Computed values

| formula | space group | theory | remark | ΔE_f [eV per atom] | experiment |
|---|---|---|---|---|---|
| Ga4SbP3 | P-43m | DFT-HSE06 | - | -0.39 | - |
| lanthanum niobium oxide (La5Nb2O12) | C2/m | DFT-PBEsol | - | -3.31 | - |
| yttrium scandium aluminum germanide (Y3ScAl4Ge4) | Cm | DFT-r2SCAN | - | -0.71 | - |
| Ge4S7O | P1 | DFT (LDA) | - | -0.53 | - |
| YAg2Al3 intermetallic | P6/mmm | MACE-MPA-0 (machine-learned potential) | - | -0.34 | - |
| HfTaNbRu3 intermetallic | P4mm | DFT-r2SCAN | - | -0.47 | - |
| Y3Zn2 intermetallic | Cmmm | DFT-HSE06 | - | -0.24 | - |
| CsHSe | P21/m | PET-OMAD-S (machine-learned potential) | - | -0.72 | CsHSe (Pm-3m): formation enthalpy -36.7 kcal/mol (298 K) |
| indium gallium aluminum antimonide (InGaAl2Sb4) | P3m1 | PET-MAD-S 1.6 (machine-learned potential) | - | -0.23 | - |
| Sr2YLuAg2Se6 | Cm | optB88-vdW | doubtful: it includes the strain energy of another functional's geometry | -1.56 | - |
| ordered ZnS0.875Se0.125 | P3m1 | PET-MAD-S 1.6 (machine-learned potential) | - | -1.00 | - |
| Mg4Pt3AuAl2 intermetallic | C2 | PET-OMat-S (machine-learned potential) | - | -0.76 | - |
| niobium hydride (Nb2H) | C222 | PET-OMAD-S (machine-learned potential) | - | -0.19 | - |
| ruthenium copper phosphide (RuCuP) | F-43m | PET-OMAD-S (machine-learned potential) | - | -0.30 | - |
| GaAsSe4 | P-42c | PET-OMat-S+D3(BJ) (machine-learned potential) | - | -0.17 | - |
| Ca2Hf3O8 | C2/m | DFT (LDA) | doubtful: it includes the strain energy of another functional's geometry | -3.78 | - |
| Ti6BP2 | P-62m | OFR2 | - | -0.98 | - |
| TaMoS3Te | P3m1 | rVV10 | - | -0.84 | - |
| lithium nickel telluride (LiNiTe2) | R-3m | DFT-PBEsol | - | -0.40 | - |
| sodium lead iridium hydride (NaPbIrH6) | F-43m | SevenNet-0 (machine-learned potential) | - | -0.24 | - |
| AuCu7 intermetallic | Fm-3m | DFT-r2SCAN | - | 0.00 | - |
| Sc4SnO8 | C2/m | DFT-r2SCAN | - | -3.28 | - |
| cesium potassium lithium phosphide (Cs3KLi2P2) | Pm | vdW-DF | - | -0.57 | - |
| W3Te5S | Cm | MACE-MPA-0 (machine-learned potential) | doubtful: it includes the strain energy of another functional's geometry | -0.18 | - |